{"formula": "monoclinic intermetallic Co4Pt5Cu", "sg": "#8", "xc": "EAM (force field)", "cell volume per atom [A^3/atom]": 12.9}
{"formula": "(010) orthorhombic intermetallic TiMoAl2 surface", "sg": "#44", "case": "10.5 Å film", "xc": "r2SCAN meta-GGA", "DOS within ~0.2 eV of E_F [states/eV per atom]": 0.648}
{"formula": "Heusler Ni2MnIn", "xc": "AM05", "net magnetization [μ_B/atom]": 1.03, "observed": "saturation moment per atom 1.11 μB (L2_1)"}
{"formula": "(010) orthorhombic CdZn4Se4Te surface", "sg": "#44", "case": "8.2 Å film", "xc": "HSE06 hybrid DFT", "electron affinity (EA) [eV]": 3.59}
{"formula": "Y4PdCu2Zn", "sg": "R-3m", "case": "(11-20) surface, 4.9 Å film", "xc": "HSE06 hybrid DFT", "workfunction [eV]": 3.16}
{"formula": "Y3ScBiTe3", "sg": "Amm2", "xc": "PET-MAD-S 1.6 (machine-learned potential)", "maximum phonon frequency at Γ (simulation cell) [cm^-1]": 176.4, "formation energy referenced to the Cmmm phases of Sc4BiTe3 and Y4BiTe3 [meV atom⁻¹]": 3.074}
{"formula": "triclinic GaAl7Sb8 (gallium aluminum antimonide)", "sg": "#1", "xc": "HSE06 hybrid DFT", "theoretical widest gap in the density of states around E_F [eV]": 1.638, "theoretical gap between the highest occupied and lowest unoccupied levels [eV]": 1.638}
{"formula": "(100) tetragonal Si2C surface", "sg": "#119", "case": "6.5 Å film", "xc": "HSE06 hybrid DFT", "remark": "doubtful: the k-mesh, or the interpolation on it, may be too coarse", "workfunction [eV]": 4.57}
{"formula": "orthorhombic Na4C4P3N", "sg": "#42", "xc": "SCAN0", "theoretical band-gap energy [eV]": 4.48}
{"formula": "(100) monoclinic Pb7Se6Te surface", "sg": "#12", "case": "13.6 Å film", "xc": "DFT-LDA", "E_vac − E_VBM [eV]": 4.78}
{"formula": "(010) monoclinic Ba2BiSbO6 surface", "case": "12.0 Å film", "xc": "DFT-LDA", "electron affinity (EA) [eV]": 3.46}
{"formula": "(11-20) rhombohedral Zr4C3P surface", "sg": "#166", "case": "6.7 Å film", "xc": "DFT (PBEsol)", "DOS within ~0.2 eV of E_F [states/eV per atom]": 0.386}
{"formula": "(010) orthorhombic intermetallic Fe4Ni5 surface", "sg": "#71", "case": "17.6 Å film", "xc": "DFT (PBEsol)", "remark": "doubtful: a label or description may not fit the structure that was computed", "slab thickness between the outermost nuclei [Å]": 16.39}
{"formula": "tetragonal Cd2SSe", "sg": "#122", "xc": "DFT (PBEsol)", "modulus of rigidity (Hill average) [GPa]": 16.37, "modulus of elasticity (Hill average) [GPa]": 44.81, "elastic stiffness constant C11 [GPa]": 69.26, "elastic stiffness constant C12 [GPa]": 50.77, "elastic stiffness constant C13 [GPa]": 50.83, "elastic stiffness constant C33 [GPa]": 69.20}
{"formula": "orthorhombic intermetallic PdAl3", "sg": "#62", "case": "Ge_Al (9-fold site), 1 in 24", "xc": "DFT (PBEsol)", "ΔE_sub [eV]": 0.47}
{"formula": "trigonal NbWV2S8 (niobium tungsten vanadium sulfide)", "sg": "#156", "case": "neutral v_S (site 6 of 8), 36-atom cell", "xc": "r2SCAN+D3(BJ)", "average outward breathing displacement of the defect's nearest neighbours [Å]": 0.346, "maximum host-atom displacement [Å]": 1.467}
{"formula": "trigonal RhNiP (rhodium nickel phosphide)", "sg": "#157", "case": "S_P (3-fold site), 1 in 9", "xc": "r2SCAN+SOC", "DOS within ~0.4 eV of E_F [states/eV per atom]": 0.396}
{"formula": "tetragonal Na2TlPS4", "sg": "#121", "case": "neutral P_Na, 32-atom cell, from the pure elements", "xc": "HSE06 hybrid DFT", "remark": "doubtful: it includes the strain energy of another functional's geometry", "formation enthalpy [eV]": 4.66}
{"formula": "trigonal YSiTe3", "sg": "#162", "case": "atomically thin sheet, 2 layers", "xc": "rVV10", "E_vac − E_VBM [eV]": 5.65}
{"formula": "rhombohedral intermetallic K8Na3Tl13", "sg": "#166", "case": "Ba_K (12-fold site), 1 in 8", "xc": "PET-OMat-S (machine-learned potential)", "ΔE_sub [eV]": -0.34}
{"formula": "BaMgAl2Si", "sg": "Imm2", "case": "(010) surface, 9.2 Å film", "xc": "HISS", "workfunction [eV]": 3.30}
{"formula": "trigonal Hf6CN", "sg": "#163", "xc": "SevenNet-0 (machine-learned potential)", "modulus of rigidity (Hill average) [GPa]": 39.98, "modulus of elasticity (Hill average) [GPa]": 110.1, "elastic stiffness constant C11 [GPa]": 198.0, "elastic stiffness constant C12 [GPa]": 118.7, "elastic stiffness constant C13 [GPa]": 127.1, "elastic stiffness constant C33 [GPa]": 205.0}
{"formula": "monoclinic HfZr2SSe3Te2", "sg": "#8", "xc": "rev-vdW-DF2", "cell volume per atom [A^3/atom]": 26.4}
{"formula": "monoclinic Pd12Se15Cl", "sg": "#6", "xc": "vdW-DF3-opt2", "DOS within ~0.4 eV of E_F [states/eV per atom]": 0.547}
{"formula": "monoclinic intermetallic FeNi4", "sg": "#12", "xc": "DFT (PBEsol)", "a-axis lattice constant [Å]": 8.165, "unit-cell edge length b [Å]": 2.453, "unit cell dimension c [Å]": 6.035, "ρ_calc [g/cm3]": 9.162, "mean NN distance [Å]": 2.452, "cell angle beta (conventional cell) [deg]": 119.4, "observed": "Fe0.2Ni0.8 (alloy, fcc, Fm-3m): density 8.65 g/cm³ (298 K)"}
{"formula": "tetragonal intermetallic ScRhPt2", "sg": "#123", "case": "neutral V_Sc, 32-atom cell, from the pure elements", "xc": "SOGGA11", "formation enthalpy [eV]": 5.10}
{"formula": "monoclinic intermetallic Ni7Zn3", "sg": "#12", "xc": "DFT (PBEsol)", "lowest zone-centre optic mode frequency (negative when imaginary) [cm^-1]": 103.6}
{"formula": "2H-SnS2", "case": "atomically thin sheet, 3 layers", "xc": "HSE06@PBE", "E_vac − E_VBM [eV]": 7.31, "observed": "SnS2 (P-3m1): ionisation energy 6.44 eV (single crystal, 300 K, slight surface contamination, possible band bending, XPS)"}
{"formula": "Ba3As2Bi", "sg": "P-62m", "xc": "HSE06 hybrid DFT", "enthalpy of formation [eV/atom]": -1.16}
{"formula": "tetragonal Ca2BeN2 (calcium beryllium nitride)", "sg": "#139", "case": "O_N, 1 in 10", "xc": "SevenNet-l3i5+D3(BJ) (machine-learned potential)", "ΔE_sub [eV]": -3.63}
{"formula": "FeSi-type PdGa", "case": "Sn_Ga, 1 in 16", "xc": "OFR2", "DOS within ~0.4 eV of E_F [states/eV per atom]": 0.248}
{"formula": "monoclinic SiC", "sg": "#8", "xc": "GFN1-xTB (tight binding)", "DOS within ~0.4 eV of E_F [states/eV per atom]": 0.105}